Computed values

Li2Cu2(SO4)3 in C2/c
functional: r2SCAN+U
calculated band gap: 2.18 eV